{"formula": "Ni₈RuSe₈", "sg": "Fm3̄m", "xc": "r2SCAN with spin–orbit coupling", "spin magnetization μ₀M [T]": 0.06}
{"formula": "C38H20F12N4O4Pd2", "sg": "P-1", "xc": "r2SCAN+rVV10", "atomic volume [Å3/atom]": 10.5}